DFT results

According to ωB97X-D3(BJ), gaseous SnCl3(hfac) (name: trichloro(hexafluoroacetylacetonato)tin) has a smallest Cl–Sn–O valence angle of 84 °, a max. bond angle Cl-Sn-O of 169 ° and a θ_O-Sn-O of 80 °.